Mo on the vanadium site (Mo(V)) in ZrV₂B₂ (space group I4/mmm) (substituted fraction x = 1/10) was studied in HSE06, where its density of states within about 0.4 eV of the Fermi level equals 0.331 states/eV per atom.
Within PBEsol, Sr₅PbTe₆ (space group P3̄1m) is found to have a theoretical band gap of 1.97 eV.